We ran VASP (RPBE) on Rh₃Pt/Rh(111) at 170 °C and found that its εd is -1.76 eV, its minimum site-exchange energy with the second layer is 0.38 eV, its ν(C–O) of atop CO is 2044 1/cm, its desorption temp. is 435 K and its fractional coverage of CO is 0.38 ML.
When Hf2 Hg2 O1 in P3̄m1, #164 is calculated with HSE06, the calculated band gap is 0.0 eV.
When a neutral O vacancy in Sr2MnFeO6 in R3m is calculated with r2SCAN+U, the change in total cell magnetization due to one vacancy is 2 μ_B.
When H6 K1 Rb1 Si2 in R3̄m, #166 is calculated with r2SCAN+U ΔSCF estimate, scaled to measurement, the estimated lowest Eu²⁺ 4f→5d absorption energy is 2.70 eV.
We ran PBE on the Au1 Ba1 La1(010) surface in Cmcm, #63 and found that its work function Φ is 2.2 eV.
We ran r2SCAN+rVV10 on CsLaSiS4 in Pnma and found that its volume per atom is 28 Å³ per atom.
When As2 Ni2 Tb1 in Pnma, #62 is calculated with r2SCAN (remark: 4f moments left out), the net magnetization is 0.0 μB per atom.
When aluminium tantalate in Cmmm, #65 is calculated with r2SCAN+rVV10, the modulus of elasticity in shear is 134 GPa and the E-modulus is 341 GPa.
When H2 Hf1 O6 P2 in P3̄m1, #164 is calculated with r2SCAN+rVV10, the E_form is -2.4 eV atom⁻¹.
When Sc2RePt in Fm-3m is calculated with r2SCAN+rVV10, the calculated density is 11.59 g cm⁻³, the energy relative to the most stable decomposition products is 245 meV/atom, the crystal binding energy relative to isolated atoms is 6.23 eV atom⁻¹ and the N(EF) is 0.59 per eV per atom.
We ran PBE on the L12 VCo₃(111) surface (treated as non-magnetic) and found that its work function Φ is 5.1 eV.
When Pb9 Te10 in R3̄m, #166 is calculated with r2SCAN, the volume per atom is 35 Å³ per atom.
We ran r2SCAN on V2Si2O9 in Cm and found that its calculated density is 2.06 g cm⁻³ and its crystal binding energy relative to isolated atoms is 6.08 eV atom⁻¹.
We ran r2SCAN+D4 on the I2 Mo3 S6(112̄3) surface in P6̄2m, #189 (remark: may be polar) and found that its specific surface energy is 0.7 J/m2.
When Cu1 Sb3 Zr2 in P4̄m2, #115 is calculated with r2SCAN, the E_form is -0.5 eV atom⁻¹.
We ran r2SCAN on the hcp hafnium(0001) surface and found that its specific surface energy is 1.9 J/m2.
Measurements on GeS2 (phase not stated) find a density of 2.94 g/cm³ (287 K) and a cohesive energy of 3.63 eV per atom (heats of formation). When 1T-germanium(IV) sulfide is calculated with r2SCAN+rVV10, the calculated density is 3.82 g cm⁻³, the energy relative to the most stable decomposition products is 114 meV/atom and the crystal binding energy relative to isolated atoms is 3.69 eV atom⁻¹.
We ran r2SCAN on Sr2BiF in P21/c and found that its E_form is -2.3 eV atom⁻¹.
We ran r2SCAN on Ni6 Si1 Ti1 in Fm3̄m, #225 and found that its volume per atom is 11 Å³ per atom.
We ran r2SCAN+rVV10 on B4 O5 S1 in P1̄, #2 and found that its net magnetization is 0.0 μB per atom.
We ran r2SCAN on the Co1 La1 O6 Ra3(123̄2) surface in R3̄c, #167 (different surface termination, without spin polarization) (remark: may be polar) and found that its specific surface energy is 0.9 J/m2.
When 1-µm-thick In₂AsP doped at 3×10¹⁶ cm⁻³ is calculated with PBEsol, the energy of formation from the binary constituents is 5.9 meV/atom.
We ran r2SCAN on Ba1 O5 Pd1 Y2 in P4/mbm, #127 and found that its E_form is -3.0 eV atom⁻¹.
We ran r2SCAN on the Ni2 P2 Tm1(101) surface in Pnma, #62 and found that its r2SCAN molecular adsorption energy of CH₄ is -0.30 eV.